Calculated properties

Ga3InS2Se2 (space group P3m1), substitutional P on the Se site (P_Se) (site 1 of 2), 1 of 8 replaced by PBE (remark: doubtful: the moment doesn't fit the electron count, so bands are partly filled on this k-mesh) => net spin magnetisation per cell 0.515 μB, largest atomic spin magnetic moment 0.044 μB
AlGa5N6 (space group Cm), neutral N-site vacancy (V_N) (site 2 of 6), 36-atom supercell by r2SCAN (remark: doubtful: the moment doesn't fit the electron count, so bands are partly filled on this k-mesh) => net spin magnetisation per cell 0.820 μB, largest atomic spin magnetic moment 0.114 μB
CdNiS2 (space group P3m1), substitutional Ga on the Cd site (Ga_Cd), with 25% gallium by PBE => net spin magnetisation per cell 4.591 μB, largest atomic spin magnetic moment 0.844 μB
FeH4MnO4 (space group P2/m), substitutional Al on the Mn site (Al_Mn), 1 of 4 replaced by LDA (remark: not the ground state) => net spin magnetisation per cell 30.07 μB, largest atomic spin magnetic moment 4.513 μB
C5Si4Sn (space group P3m1), substitutional Bi on the Sn site (Bi_Sn), 1 of 4 replaced by PBE+D3(BJ) (remark: doubtful: the moment doesn't fit the electron count, so bands are partly filled on this k-mesh) => net spin magnetisation per cell 0.891 μB, largest atomic spin magnetic moment 0.154 μB
rutile nickel fluoride, neutral F-site vacancy (V_F), 24-atom supercell by PBE (remark: doubtful: the moment doesn't fit the electron count, so bands are partly filled on this k-mesh) => net spin magnetisation per cell 0.706 μB, largest atomic spin magnetic moment 1.630 μB
GeSi2 (space group P3m1), substitutional As on the Si site (As_Si) (next to 3 Ge and 1 Si), 1 of 16 replaced by PBEsol (remark: doubtful) => net spin magnetisation per cell 0.435 μB, largest atomic spin magnetic moment 0.021 μB
Al2GaN3 (space group Cm), neutral N-site vacancy (V_N) (site 6 of 6), 24-atom supercell by PBE (remark: doubtful) => net spin magnetisation per cell 0.458 μB, largest atomic spin magnetic moment 0.055 μB
SeSn2Te (space group R-3m), neutral Se-site vacancy (V_Se), 28-atom supercell by PW91 (remark: doubtful) => net spin magnetisation per cell 0.000 μB
ScIn2AlO6 (space group R3), Zn substituting for In (site 2 of 2), 12.5% Zn by PBEsol (remark: doubtful) => net spin magnetisation per cell 0.941 μB
PbCl2-type barium iodide, substitutional Se on the I site (Se_I) (3-fold site), with 6.25% selenium by revPBE+D3(BJ) => net spin magnetisation per cell 1 μB, largest atomic spin magnetic moment 0.785 μB
Ge3Si (space group P3m1), neutral Ge-site vacancy (V_Ge) (site 2 of 9), 48-atom supercell by PBE (remark: doubtful) => net spin magnetisation per cell 0.214 μB, largest atomic spin magnetic moment 0.131 μB